First-principles data

Compound, Case, Theory, Remark, Average length of the stretching bonds [Å], Longitudinal Cartesian force constant between the bonded atoms [eV/Å²]
Q³ α-cristobalite SiO₂(101) surface (4.9 SiOH nm⁻²), "band of the O-H stretch of OH bonded to Hf and Zr (one mode per cell) at the reacting site after the step Hf-O-H* + Zr(NMe2)4 → Hf-O-Zr(NMe2)3* + HNMe2 (earlier: HfCl4 binds at O-H and loses Cl as HCl, then H2O replaces the grafted group's Cl with OH, releasing HCl (three times)), cell area 1.6 nm²", r2SCAN+rVV10, the product may have lower forms, 0.960, 50.5